First-principles data

La₂MnRh₂ (Immm, No. 71); r²SCAN; La 5d PDOS per atom integrated over occupied states: 2.2; mean energy of the filled lanthanum 5d states measured from the Fermi level: -2.25 eV; La 4f PDOS per atom integrated over occupied states: 0.2; mean energy of the filled lanthanum 4f states measured from the Fermi level: -1.90 eV; Mn 3d PDOS per atom integrated over occupied states: 5.4; mean energy of the filled manganese 3d states measured from the Fermi level: -3.14 eV
Sr3Ni4Si4 (Immm); r²SCAN; Ni 3d PDOS per atom integrated over occupied states: 9.0; mean energy of the filled nickel 3d states measured from the Fermi level: -1.89 eV; Si 3p PDOS per atom integrated over occupied states: 3.4; mean energy of the filled silicon 3p states measured from the Fermi level: -2.75 eV
SrLaAgZn (P4mm, No. 99); r²SCAN; Zn 3d PDOS per atom integrated over occupied states: 10; mean energy of the filled zinc 3d states measured from the Fermi level: -7.22 eV
Cr4USe8 (R-3m); r²SCAN; Cr 3d PDOS per atom integrated over occupied states: 4.7; mean energy of the filled chromium 3d states measured from the Fermi level: -2.18 eV; U 6d PDOS per atom integrated over occupied states: 2.3; U 5f PDOS per atom integrated over occupied states: 3.0; mean energy of the filled uranium 5f states measured from the Fermi level: -0.77 eV; Se 4p PDOS per atom integrated over occupied states: 4.5
Al(NO₃)₃·6H₂O (C2/c, No. 15); r2SCAN+rVV10; O 2p PDOS per atom integrated over occupied states: 4.7; centroid of the occupied O 2p PDOS (E_VBM = 0): -3.64 eV
BaCa₈ (I4/mmm, No. 139); r²SCAN; Ba 5p PDOS per atom integrated over occupied states: 6.0; mean energy of the filled barium 5p states measured from the Fermi level: -14.35 eV
BaPt3GeSi (Cmcm); r²SCAN; Ge 4p PDOS per atom integrated over occupied states: 3.0; mean energy of the filled germanium 4p states measured from the Fermi level: -3.77 eV; Si 3p PDOS per atom integrated over occupied states: 2.9; mean energy of the filled silicon 3p states measured from the Fermi level: -4.38 eV
CaAu₂O₄ (I4₁/a, No. 88); r²SCAN; Au 5d PDOS per atom integrated over occupied states: 8.8; centroid of the occupied Au 5d PDOS (E_VBM = 0): -3.83 eV; O 2p PDOS per atom integrated over occupied states: 5.0; centroid of the occupied O 2p PDOS (E_VBM = 0): -2.81 eV